DFT results

Calculations on akimotoite (MgO₃Si) with HISS yield a calculated largest eigenvalue gap in the neighborhood of the Fermi level of 9.445 eV and a calculated energy gap between occupied and unoccupied states of 9.445 eV. Measurements on MgO3Si (enstatite, Pbca) find a band gap of 8.8 eV (300 K, normal-incidence specular reflectance).

Calculations on the point defect Sn_Mg in cubic Mg₃N₂ (1 out of 24) with DD-r2SCANH yield a calculated largest eigenvalue gap in the neighborhood of the Fermi level of 1.549 eV and a calculated energy gap between occupied and unoccupied states of 1.433 eV. In experiments on undoped Mg3N2 (anti-bixbyite, Ia-3), the band gap is 2.8 eV.